[optB88-vdW] rutile HfO2: bulk modulus = 216 GPa; vs measured: HfO2 (PbCl2 type, Pnma): bulk modulus 340 GPa
[PET-OMat-S+D3(BJ) (machine-learned potential)] trigonal As5 In6 N1 (P31m, trigonal): bulk modulus = 60 GPa